Calculated properties

r2SCAN run on Sn2Ca6NS (space group Fm-3m), Na_Ca, site fraction 1/18 finished: lattice constant a = 10.17 Å, mean distance from the doped site to its 2 nearest neighbours = 2.572 Å, change in volume per atom = -0.137 %
PBEsol run on Na3CoO2 (space group P42/mnm), (100) surface, 13.9 Å film finished: ionization energy = 2.29 eV
rVV10 run on LaHCl2 (space group R3m), neutral Cl vacancy (site 2 of 2), 28-atom cell, from the pure elements finished: formation energy = 4.46 eV
MACE-MPA-0 (machine-learned potential) run on Sc2YN3 (space group P4/nmm) finished: elastic constant C44 = 153.7 GPa, Poisson's ratio (Hill average) = 0.185, longitudinal speed of sound in a polycrystal = 8.843 km/s, transverse speed of sound in a polycrystal = 5.498 km/s, elastic Debye temperature = 772.6 K
r2SCAN run on TiSr6O8 (space group Fm-3m), K_Sr, site fraction 1/12 finished: largest spin moment on one atom = 0.202 μB
r2SCAN run on AlIn3SbAs3 (space group Amm2) finished: volume = 28.6 Å³/atom
LDA run on Co12Hf2Si7 (space group P-6), neutral v_Hf (18-fold site), 42-atom supercell (remark: doubtful: the moment doesn't fit the electron count, so bands are partly filled on this k-mesh) finished: net spin moment of the cell = 1.416 μB, largest spin moment on one atom = 0.145 μB
r2SCAN run on TiZrBa2O6 (space group Fm-3m), vanadium-on-Ti substitution, site fraction 1/4 finished: net spin moment of the cell = 1 μB, largest spin moment on one atom = 0.850 μB
HSE06 run on Na2Tl3Br5, (100) film, about 13 Å thick (on the ordered crystal's own axes), with Cs for the outermost Tl finished: calculated smallest direct gap = 3.933 eV
r2SCAN run on Pb4Cd2Se5Te (space group P-3m1), neutral Pb vacancy (site 2 of 2), 36-atom cell finished: calculated widest gap near the Fermi level = 0.720 eV, calculated gap between filled and empty levels = 0.000 eV
r2SCAN run on Al2ZnPdAg8 (space group Cm), pair in the close arrangement finished: shortest distance between the two Pd atoms = 2.893 Å
PBEsol+DMFT run on Ga4Ir2Mn (space group C2/m) finished: largest lasting moment of a d shell in the paramagnet = 3.106 μB, largest instantaneous moment of a d shell = 3.337 μB
r2SCAN run on InPd3 (space group Pm-3m), (311) surface plane, 4.8 Å thick film finished: surface energy = 1.50 J/m2
SOGGA run on Mo2WNbC2 (space group P2_1), neutral v_Mo (site 1 of 2), 24-atom supercell finished: density of states within about 0.4 eV of the Fermi level = 0.486 states/eV per atom
PBEsol run on Sr2KCsSTe2 (space group Cm) finished: mean electron effective mass = 0.27 m_e
r2SCAN-L run on AlInZr2 (space group P4/mmm) (remark: doubtful: the average over energy may be far from the value at the Fermi level itself, and can even change the other way) finished: density of states within about 0.4 eV of the Fermi level = 0.661 states/eV per atom
MACE-MPA-0 (machine-learned potential) run on Mo2WTaSe8 (space group Imm2), Sc_Mo, site fraction 1/4 (remark: doubtful: it includes the strain energy of another functional's geometry) finished: substitution energy = -0.75 eV
PBEsol run on ScYTe3 (space group P2_1/m), (010) surface plane, 8.4 Å thick film finished: ionization energy = 5.57 eV
PBEsol run on Rh14CuAl (space group P4/mmm), neutral Rh vacancy (site 2 of 5), 32-atom cell finished: density of states within about 0.4 eV of the Fermi level = 1.315 states/eV per atom
HSE06+D3(BJ) run on VPt3SSe7 (space group Pm) finished: largest spin moment on one atom = 1.791 μB
PET-OMat-S (machine-learned potential) run on cubic perovskite TaKO3, Al_Ta, site fraction 1/8 finished: substitution energy = 5.10 eV
r2SCAN+D3(BJ)-ATM run on Zn4CdMgTe6 (space group P1), neutral H_i, 36-atom supercell finished: calculated widest gap near the Fermi level = 1.146 eV, calculated gap between filled and empty levels = 0.406 eV
r2SCAN run on AuHfN (space group R-3m), (10-11) surface plane, 12.1 Å thick film finished: mean distance to the nearest neighbour = 2.303 Å, distance between the film's outermost nuclei = 11.04 Å, shortest distance between two atoms = 2.028 Å
r2SCAN run on Pd2BaGe (space group R-3m), (11-20) surface plane, 6.5 Å thick film finished: work function = 3.04 eV
PBEsol run on IrP2 (space group P21/c), Fe substituting for Ir, 1 in 12 finished: substitution energy = 1.04 eV
LDA run on Mo4Cr3 (space group P6/mmm), neutral Mo vacancy (14-fold site), 28-atom cell, Cr-rich (remark: doubtful: it includes the strain energy of another functional's geometry) finished: formation energy = 3.37 eV
r2SCAN+D4 run on Ga2In2S3Se3 (space group C2), neutral In_Ga, 30 atoms per supercell, pure elements as reference (remark: doubtful: it includes the strain energy of another functional's geometry) finished: formation energy = -0.32 eV
LDA run on Al2ZnY3 (space group P-3m1), (10-10) surface plane, 4.4 Å thick film finished: density of states within about 0.2 eV of the Fermi level = 0.919 states/eV per atom
r2SCAN+D3(BJ) run on Cu6Pt (space group R-3m), (10-11) surface plane, 6.9 Å thick film finished: surface energy = 2.26 J/m2
r2SCAN+D3(BJ) run on 1T-TiS2 finished: lattice constant a = 3.403 Å, lattice constant c = 5.698 Å; vs expt.: a = 3.408, c = 5.7 Å (hexagonal)
r2SCAN run on CrV2B6 (space group P6/mmm) finished: density of states within about 0.2 eV of the Fermi level = 0.384 states/eV per atom, spin polarisation near the Fermi level = 4.78 %, largest spin moment on one atom = 1.868 μB
PBEsol+DMFT run on Ni2SnSe3 (space group P-3m1) finished: largest lasting moment of a d shell in the paramagnet = 0.366 μB, largest instantaneous moment of a d shell = 1.101 μB, mass enhancement of the quasiparticles = 1.352